gaseous SeH(NEt2), name: (diethylamido)hydridoselenium by r2SCAN-D4//ωB97X-D3(BJ) (remark: not checked against measurements; the ion is at best metastable) -> adiabatic IE 7.24 eV
gaseous Cr(CO)5(CNMe), name: pentacarbonyl(methyl isocyanide)chromium by B2GP-PLYP-D3(BJ)//ωB97X-D3(BJ) (remark: not checked against measurements; the double hybrid and the other functionals disagree) -> adiabatic IE 8.43 eV
gaseous AsCl2(OtBu), name: (tert-butoxy)dichloroarsine by CCSD(T)//ωB97X-D3(BJ) (remark: not checked against measurements; the ion is at best metastable) -> adiabatic IE 9.54 eV
gaseous Se(NHMe)(NEtMe), name: (ethylmethylamido)(methylamido)selenium by ωB97M-V//ωB97X-D3(BJ) (remark: not checked against measurements; the ion is at best metastable) -> adiabatic IE 7.22 eV, AEA to a weakly bound anionic complex of fragments -0.13 eV, anion vertical detachment energy (anion consists of loosely bound fragments) 2.15 eV
gaseous SF5Br, name: bromopentafluorosulfur by CCSD(T)//ωB97X-D3(BJ) -> adiabatic IE 11.09 eV
gaseous In(NHtBu)2, name: bis(tert-butylamido)indium by ωB97M-V//ωB97X-D3(BJ) (remark: not checked against measurements) -> adiabatic IE 5.93 eV
gaseous Ni(Me-amd)2, name: bis(N,N'-dimethylacetamidinato)nickel by B2GP-PLYP-D3(BJ)//ωB97X-D3(BJ) (remark: not checked against measurements; spin-contaminated; an electronic state is unsure; this method's vertical and adiabatic electronic energies are in an impossible order, so at least one is poor) -> adiabatic IE 6.80 eV